SevenNet-0 (machine-learned potential) run on SnMgSi2O7 in C2, monoclinic finished: lowest optical phonon at the zone centre (negative if imaginary) = 97.62 cm⁻¹
r2SCAN run on CdK2Rb2P2 in R-3m, rhombohedral finished: lowest optical phonon at the zone centre (negative if imaginary) = 44.29 cm⁻¹
PBEsol run on Ir5Ag2 in I4/mmm, tetragonal finished: lowest optical phonon at the zone centre (negative if imaginary) = 61.60 cm⁻¹
PET-OMat-S (machine-learned potential) run on Al2Cu3RhHf2 in P3m1, trigonal finished: lowest optical phonon at the zone centre (negative if imaginary) = 91.50 cm⁻¹
PET-MAD-S 1.6 (machine-learned potential) run on Nb2ZrTi3GeSi2 in Amm2, orthorhombic finished: lowest optical phonon at the zone centre (negative if imaginary) = 135.6 cm⁻¹
PBEsol run on SnGa4Sb2Se in I-42m, tetragonal finished: lowest optical phonon at the zone centre (negative if imaginary) = 49.86 cm⁻¹
LDA run on CdMn3Ge2 in P6/mmm, hexagonal finished: lowest optical phonon at the zone centre (negative if imaginary) = 52.76 cm⁻¹
PBEsol run on FeNb8 in I4/mmm, tetragonal finished: lowest optical phonon at the zone centre (negative if imaginary) = 104.8 cm⁻¹